At the PBEsol level, MgScCuP2 (P3m1) shows an elastic stiffness constant C<sub>33</sub> of 57.56 GPa, an elastic stiffness constant C<sub>44</sub> of 42.35 GPa, a Poisson's ratio (Voigt–Reuss–Hill average) of 0.222, a longitudinal wave velocity of the polycrystalline aggregate of 5.707 km s⁻¹, a S-wave velocity of the polycrystalline material of 3.412 km s⁻¹ and a Debye characteristic temperature from elastic data of 436.1 K.

According to vdW-DF3-opt2, KIrTe2 (P63/mmc) has a formation energy from the elements of -0.46 eV/atom.

In the lab, unstrained Cu (Fm-3m) shows a plasma energy of 8.76 eV (Drude fit to optical data). At the PBEsol level, copper (shear strain of +5.4% between the [001] and [110] directions) shows a density of states N(E) averaged over approximately E<sub>F</sub> ± 0.2 eV of 0.298 states/eV per atom, a Fermi-surface average of v<sub>F</sub> of 10.87 10⁵ m/s, a ħω_p (directional average) of 9.116 eV, a directionally averaged resistivity–mean free path product of 6.484 10⁻¹⁶ Ω m² and a shear component of the stress tensor of 5.067 GPa.

At the PBEsol level, ordered Hf<sub>0.5</sub>Zr<sub>0.5</sub>GeO<sub>4</sub> (#8) (5 GPa) shows a total (electronic + ionic) dielectric constant of 12.0.